First-principles data

Calculations on SnSi4 [Cm] (-0.5% biaxial strain in the (010) plane) with PBE yield a maximum first-shell Sn–neighbour separation r_max of 2.609 Å and a strain along the (010) plane normal of 0.253 %.
Calculations on ordered Si0.5Ge0.125Sn0.375 [P2, no. 3] (-3% biaxial strain parallel to (001)) with r2SCAN yield a maximum first-shell Sn–neighbour separation r_max of 2.701 Å and a strain along the (001) plane normal of 2.448 %.
Calculations on ordered Sn0.5Si0.5O2 [C2, no. 5] ([001] axis strained uniaxially by +1%) with PBEsol yield a maximum first-shell Sn–neighbour separation r_max of 1.945 Å and an average Poisson strain of -0.155 %.
With PBEsol, we obtain for GeN8Si2Sn3 [Pm, no. 6] (-1.5% biaxial strain parallel to (001)) a maximum first-shell Sn–neighbour separation r_max of 2.088 Å and a strain along the (001) plane normal of 1.206 %.
With PBE, we obtain for ordered Sn0.125Si0.875C [Pm, no. 6] (+0.75% biaxial strain parallel to (001)) a maximum first-shell Sn–neighbour separation r_max of 2.141 Å and a strain along the (001) plane normal of -0.167 %.
With PBE, we obtain for HfO8SnZr2 [Amm2, no. 38] (-0.5% biaxial strain parallel to (010)) a maximum first-shell Sn–neighbour separation r_max of 2.086 Å and a strain along the (010) plane normal of 0.459 %.
Calculations on HfO4Sn [Cmmm, no. 65] (+1.6% biaxial strain parallel to (100)) with PBE yield a maximum first-shell Sn–neighbour separation r_max of 2.134 Å and a strain along the (100) plane normal of -0.668 %.
With r2SCAN, we obtain for GeSi3Sn2 [Imm2, no. 44] a maximum first-shell Sn–neighbour separation r_max of 2.748 Å.
Calculations on SSeSn4Te2 [P2/m, no. 10] (-1.5% biaxial strain parallel to (001)) with PBE yield a maximum first-shell Sn–neighbour separation r_max of 3.181 Å and a strain along the (001) plane normal of 1.548 %.
Calculations on AuCoSn8 [C222, no. 21] ([100] axis strained uniaxially by -2%) with PBEsol yield a maximum first-shell Sn–neighbour separation r_max of 3.216 Å and an average Poisson strain of 0.594 %.
Calculations on ordered Sn0.125Si0.875 [P2_1/m, no. 11] ([001] axis strained uniaxially by -0.8%) with LDA yield a maximum first-shell Sn–neighbour separation r_max of 2.675 Å and an average Poisson strain of 0.209 %.
Calculations on AuPdSn8 [C222, no. 21] with PBEsol yield a maximum first-shell Sn–neighbour separation r_max of 3.033 Å.
Calculations on S2SnTe2W [Imm2, no. 44] (+1% biaxial strain parallel to (100)) with PBEsol yield a maximum first-shell Sn–neighbour separation r_max of 3.110 Å and a strain along the (100) plane normal of -0.329 %.
With r2SCAN, we obtain for O5SnW [Pmn2_1, no. 31] a maximum first-shell Sn–neighbour separation r_max of 2.082 Å.
Calculations on orthorhombic tin(II) selenide [Pnma, no. 62] (+1.2% biaxial strain parallel to (100)) with rev-vdW-DF2 yield a maximum first-shell Sn–neighbour separation r_max of 2.839 Å and a strain along the (100) plane normal of -0.564 %.
Calculations on Hf3O8Sn [Amm2, no. 38] ([001] axis strained uniaxially by +0.75%) with PBE yield a maximum first-shell Sn–neighbour separation r_max of 2.080 Å and an average Poisson strain of -0.080 %.